Computed values

RP-phase Sr₄Ti₃O₁₀ with 1 Ba_Sr per 2 f.u. (stress-free, space group Amm2) was studied in r²SCAN+rVV10 (remark: not checked against measurements), where its maximum displacement d_max of O from its ideal site equals 0.07 Å.
anatase TiO₂ co-doped with 1 Sc and 1 Sb on Ti sites per 16 formula units (lowest arrangement found, stress-free, space group Pm) was studied in r²SCAN+rVV10 (remark: not checked against measurements), where its maximum displacement d_max of O from its ideal site equals 0.13 Å.
Within r²SCAN+rVV10, perovskite BaZrO3 with 6 Hf for Zr in 8 formula units (one quasi-random cell, stress-free, space group P4/mmm) (remark: not checked against measurements) is found to have a maximum displacement d_max of O from its ideal site of 0.01 Å.
a perovskite BaTiO₃ supercell of 8 formula units with 1 Ti replaced by In and 1 H added interstitially (lowest arrangement found, stress-free, space group P1) was studied in r²SCAN+rVV10 (remark: not checked against measurements), where its maximum displacement d_max of O from its ideal site equals 0.26 Å, its ⟨H–X⟩ bond length equals 0.973 Å, its shortest nearest-neighbour bond length at H sites equals 0.973 Å and its H-site ECoN equals 1.